Ba4AsSbBr2 (P2/m) by PBEsol (remark: doubtful) => low-frequency dielectric constant 16